First-principles data

reaction Rh(C2H4)2(acac)* → Rh(C2H4)(acac)* + C2H4* on Rh(111) precovered with 5.7 NH per nm², 1.57 nm² cell, acac: acetylacetonate by r²SCAN+rVV10//rev-vdW-DF2 (remark: the same calculation in rev-vdW-DF2 missed its lab check on clean surfaces' barriers; the barrier may be far too high, as the path may not begin at the reactant's lowest pose; DFT didn't follow the whole path; the slab's lower magnetic state isn't used; it binds differently on the clean surface; the clean surface's value is doubtful) => transition-state destabilisation relative to the clean surface, both energies referenced to the gas (positive = less stable) 2.16 eV